Simulation summary

Calculations on substitutional Co on Ni sites at the (011) twin boundary of MnP-type NiSi (solute coverage of one atom per 0.66 nm²) with DFT-PBEsol (remark: not checked against measurements) yield an impurity segregation energy at the most favourable site with respect to a substitutional lattice site in bulk NiSi (negative = exothermic) of -0.02 eV.